| crystal | symmetry | theory | result |
|---|---|---|---|
| orthorhombic Au6 Ca1 Mg2 | #71 | r²SCAN | imaginary part of the dielectric constant due to interband transitions at 3 eV 5.5; imaginary part of the dielectric constant due to interband transitions at 5 eV 4.3 |
| rhombohedral Al4 Pt2 Rh1 | #166 | r²SCAN | imaginary part of the dielectric constant due to interband transitions at 0.5 eV 11; imaginary part of the dielectric constant due to interband transitions at 0.75 eV 19; imaginary part of the dielectric constant due to interband transitions at 1 eV 29; imaginary part of the dielectric constant due to interband transitions at 1.25 eV 23; imaginary part of the dielectric constant due to interband transitions at 1.5 eV 20; imaginary part of the dielectric constant due to interband transitions at 2 eV 24 |
| monoclinic N1 S2 Se1 Y4 | #10 | r²SCAN | imaginary part of the dielectric constant due to interband transitions at 3 eV 2.2; imaginary part of the dielectric constant due to interband transitions at 5 eV 5.6 |
| monoclinic La5 Pd5 Pt2 | #12 | r²SCAN | imaginary part of the dielectric constant due to interband transitions at 0.5 eV 68; imaginary part of the dielectric constant due to interband transitions at 0.75 eV 37; imaginary part of the dielectric constant due to interband transitions at 1 eV 24; imaginary part of the dielectric constant due to interband transitions at 1.25 eV 20; imaginary part of the dielectric constant due to interband transitions at 1.5 eV 19; imaginary part of the dielectric constant due to interband transitions at 2 eV 15 |
| tetragonal Nb1 Pd1 Rh2 | #123 | r²SCAN | imaginary part of the dielectric constant due to interband transitions at 0.5 eV 21; imaginary part of the dielectric constant due to interband transitions at 0.75 eV 38; imaginary part of the dielectric constant due to interband transitions at 1 eV 35; imaginary part of the dielectric constant due to interband transitions at 1.25 eV 38; imaginary part of the dielectric constant due to interband transitions at 1.5 eV 43; imaginary part of the dielectric constant due to interband transitions at 2 eV 42 |
| orthorhombic Pt1 Rh1 Ru2 | #51 | r²SCAN | imaginary part of the dielectric constant due to interband transitions at 0.5 eV 173; imaginary part of the dielectric constant due to interband transitions at 0.75 eV 108; imaginary part of the dielectric constant due to interband transitions at 1 eV 93; imaginary part of the dielectric constant due to interband transitions at 1.25 eV 70; imaginary part of the dielectric constant due to interband transitions at 1.5 eV 52; imaginary part of the dielectric constant due to interband transitions at 2 eV 34 |
| tetragonal Ga5 In1 Zn1 | #123 | r²SCAN | imaginary part of the dielectric constant due to interband transitions at 0.5 eV 76; imaginary part of the dielectric constant due to interband transitions at 0.75 eV 97; imaginary part of the dielectric constant due to interband transitions at 1 eV 106; imaginary part of the dielectric constant due to interband transitions at 1.25 eV 71; imaginary part of the dielectric constant due to interband transitions at 1.5 eV 53; imaginary part of the dielectric constant due to interband transitions at 2 eV 23 |
| tetragonal C4 Nb1 Zr4 | #87 | r²SCAN | imaginary part of the dielectric constant due to interband transitions at 3 eV 12; imaginary part of the dielectric constant due to interband transitions at 5 eV 9.2 |
| orthorhombic Al1 Hf2 Zr3 | #26 | r²SCAN | imaginary part of the dielectric constant due to interband transitions at 0.5 eV 59; imaginary part of the dielectric constant due to interband transitions at 0.75 eV 52; imaginary part of the dielectric constant due to interband transitions at 1 eV 46; imaginary part of the dielectric constant due to interband transitions at 1.25 eV 42; imaginary part of the dielectric constant due to interband transitions at 1.5 eV 35; imaginary part of the dielectric constant due to interband transitions at 2 eV 26 |
| tetragonal Cu2 Pt5 Ta1 | #139 | r²SCAN | imaginary part of the dielectric constant due to interband transitions at 3 eV 22; imaginary part of the dielectric constant due to interband transitions at 5 eV 7.6 |
| orthorhombic La3 P4 Y1 | #65 | r2SCAN+rVV10 | imaginary part of the dielectric constant due to interband transitions at 3 eV 8.2; imaginary part of the dielectric constant due to interband transitions at 5 eV 8.3 |
| Sc4AsS3 | Cmmm | r²SCAN | imaginary part of the dielectric constant due to interband transitions at 3 eV 4.0; imaginary part of the dielectric constant due to interband transitions at 5 eV 6.6 |
| Rh2CrGe | Fm-3m | r²SCAN | imaginary part of the dielectric constant due to interband transitions at 0.5 eV 57; imaginary part of the dielectric constant due to interband transitions at 0.75 eV 38; imaginary part of the dielectric constant due to interband transitions at 1 eV 23; imaginary part of the dielectric constant due to interband transitions at 1.25 eV 18; imaginary part of the dielectric constant due to interband transitions at 1.5 eV 16; imaginary part of the dielectric constant due to interband transitions at 2 eV 18 |
| orthorhombic As2 Cd1 Eu2 | #36 | r2SCAN+rVV10 | imaginary part of the dielectric constant due to interband transitions at 3 eV 12; imaginary part of the dielectric constant due to interband transitions at 5 eV 8.5 |
| hexagonal Ag5 Sr1 | #191 | r²SCAN | imaginary part of the dielectric constant due to interband transitions at 0.5 eV 23; imaginary part of the dielectric constant due to interband transitions at 0.75 eV 17; imaginary part of the dielectric constant due to interband transitions at 1 eV 18; imaginary part of the dielectric constant due to interband transitions at 1.25 eV 17; imaginary part of the dielectric constant due to interband transitions at 1.5 eV 15; imaginary part of the dielectric constant due to interband transitions at 2 eV 5.5 |
| La2IrPdSi4 | Amm2 | r²SCAN | imaginary part of the dielectric constant due to interband transitions at 3 eV 11; imaginary part of the dielectric constant due to interband transitions at 5 eV 8.8 |